Calculated properties

Crystal & Symmetry & Functional & CBM effective mass [m0] \\
\hline
monoclinic CsRb₃In₂Br₆ (cesium rubidium indium bromide) & #12 & r2SCAN+rVV10 & 0.62 \\